Simulation summary

MgNaBO₃ (P1̄) was studied in DD-r2SCANH, where its calculated bandgap equals 8.33 eV.
Within DFT-PBEsol, ZnCuBa₂ (R3m) is found to have a bulk modulus K of 15 GPa.
Within rVV10, Ga₂Ag₂S₃Te (P3m1) (under an applied pressure of 1 GPa) is found to have a DOS near EF (about ±0.2 eV) of 0.344 states/eV per atom.
Sr₂H₄Se₃S (Cm) was studied in TASK, where its electron band mass equals 0.73 m0.
Ta2SiP (P4mm) was studied in HSE12s, where its mean atomic volume equals 15.4 Å^3/atom.
Pd₄Nb (I4/m) was studied in PET-OMat-S (machine-learned potential), where its formation enthalpy equals -0.37 eV per atom.
Ga₂PdLaSi (Imm2) was studied in DFT-r2SCAN, where its mean atomic volume equals 19.0 Å^3/atom.
Within DSH, Rb3InH6 (Fm-3m) is found to have a calculated bandgap of 4.39 eV.
Mg4Sn3GeP8 (P1) was studied in DFT-r2SCAN (remark: doubtful: two programs disagree under PBEsol), where its formation enthalpy equals -0.41 eV per atom.
Within DFT-PBEsol, ZnHg₃Se₄ (I4̄2m) is found to have a mean atomic volume of 27.0 Å^3/atom.
Within DFT (LDA), TlAgSe (P4/nmm) is found to have a formation enthalpy of -0.17 eV per atom. Measurements on TlAgSe (phase not stated) find a formation enthalpy of -74.3 kJ/mol, or -0.257 eV/atom (298 K, EMF).
Zr3TiO8 (P-43m) was studied in DFT-r2SCAN, where its frequency of the lowest Γ-point optical mode (negative values denote imaginary frequencies) equals 140.5 cm^-1, its average electronic part of the relative permittivity equals 5.326, its directionally averaged long-wavelength refractive index equals 2.308 and its linear birefringence (e-ray index minus o-ray index) equals 0.000.